Calculated properties

Formula, Space group, System, Method, Ionization energy [eV]
(11-20) BeCdSeTe surface, "P3m1, no. 156", 12.5 Å thick film, PBE0@PBE, 6.3